* rock-salt ZrN (Fm-3m): DFT (LDA) density of states within about 0.4 eV of the Fermi level 0.330 states/eV per atom
* Ge1 S1 Se1 (P-3m1), neutral S-on-Ge antisite (S(Ge)) (next to 6 Se), 54-atom host supercell: vdW-DF-cx density of states within about 0.4 eV of the Fermi level 0.162 states/eV per atom
* ordered Bi2Se0.5S0.5 (P-3m1), Te-on-S substitution (Te(S)), 1 in every 6 substituted: PBE+D3(BJ) density of states within about 0.4 eV of the Fermi level 0.426 states/eV per atom
* In3P2As (I4/mmm), Zn substituting for In (next to 1 As and 5 P), 1 in 15: optB88-vdW density of states within about 0.4 eV of the Fermi level 0.478 states/eV per atom
* HfZrC2 (R-3m), under +1% of biaxial strain in the (0001) plane ({111} on the underlying cubic axes): DFT (r2SCAN) density of states within about 0.4 eV of the Fermi level 0.132 states/eV per atom
* L12 CuPt3 (Pm-3m): RPBE density of states within about 0.4 eV of the Fermi level 0.904 states/eV per atom, energy of mixing from Cu and Pt in the Fm-3m structure -109.7 meV/atom
* Co3 Ni1 Si8 (I4/mmm), neutral Ni-on-Co antisite (Ni(Co)) (site 1 of 2), 24-atom host supercell: DFT (LDA) density of states within about 0.4 eV of the Fermi level 0.239 states/eV per atom
* Al6 Co2 Ir1 Ni3 (Fmmm), Cu-on-Ni substitution (Cu(Ni)) (8-fold site), 1 in every 6 substituted: revTPSS density of states within about 0.4 eV of the Fermi level 0.450 states/eV per atom, spin polarisation near the Fermi level -11.92 %
* C2 Sc1 Ta1 (R-3m), W-on-Ta substitution (W(Ta)), 1 in every 7 substituted: DFT-PBE density of states within about 0.4 eV of the Fermi level 0.170 states/eV per atom
* As2 Pd1 Pt1 Sr1 (Cmme): DFT-PBEsol density of states within about 0.4 eV of the Fermi level 0.483 states/eV per atom
* Li1 Sb1 Zn1 (Pmmn), Ge-on-Sb substitution (Ge(Sb)), 25% Ge doping, +0.5% biaxial strain in the (100) plane: DFT (r2SCAN) density of states within about 0.4 eV of the Fermi level 0.188 states/eV per atom
* ordered Ti0.5Zr0.5Ge0.5Si1.5 (C222): DFT (r2SCAN) density of states within about 0.4 eV of the Fermi level 0.330 states/eV per atom
* Al1 Ir2 Si2 (P-3m1): DFT-PBE density of states within about 0.4 eV of the Fermi level 0.224 states/eV per atom
* Al3 Zr1 (C2/m), W-on-Zr substitution (W(Zr)), 1 in every 8 substituted: DFT-PBEsol density of states within about 0.4 eV of the Fermi level 0.304 states/eV per atom
* ordered GaAs0.25Sb0.75 (R3m): PBE+D2 density of states within about 0.4 eV of the Fermi level 0.053 states/eV per atom
* Co2 Fe5 Ni3 (P2/m), Pt-on-Fe substitution (Pt(Fe)) (site 2 of 3), dopant: Pt, 10%: DFT-PBEsol density of states within about 0.4 eV of the Fermi level 0.975 states/eV per atom, spin polarisation near the Fermi level -30.43 %, net spin moment of the cell 32.87 μB, largest spin moment on one atom 2.629 μB
* D022 TaAl3 (I4/mmm), Hf substituting for Ta, 1 in 9: LAK density of states within about 0.4 eV of the Fermi level 0.188 states/eV per atom
* B6 Ti1 W2 (R-3m), neutral W-on-Ti antisite (W(Ti)), 36-atom host supercell: DFT (r2SCAN) density of states within about 0.4 eV of the Fermi level 0.369 states/eV per atom
* tetragonal Mo5Si3 (I4/mcm), In substituting for Si (next to 8 Mo and 2 Si), 16.7% In: DFT-PBEsol density of states within about 0.4 eV of the Fermi level 0.592 states/eV per atom
* N2 Ta1 Zr1 (P-6m2), Hf-on-Zr substitution (Hf(Zr)), 1 in every 9 substituted: DFT-PBEsol density of states within about 0.4 eV of the Fermi level 0.357 states/eV per atom
* HfTiSe4 (C2/m): PBE+D3(BJ) density of states within about 0.4 eV of the Fermi level 0.243 states/eV per atom
* HfTiIr2Si4 (Pm): DFT-PBE density of states within about 0.4 eV of the Fermi level 0.499 states/eV per atom
* nickeline (NiAs), (11-20) face, 7.2 Å thick film: DFT (r2SCAN) density of states within about 0.4 eV of the Fermi level 0.552 states/eV per atom
* BaPd2As2 (P4/mmm), neutral Pd vacancy, 30-atom cell: DFT-PBE (remark: doubtful) density of states within about 0.4 eV of the Fermi level 0.392 states/eV per atom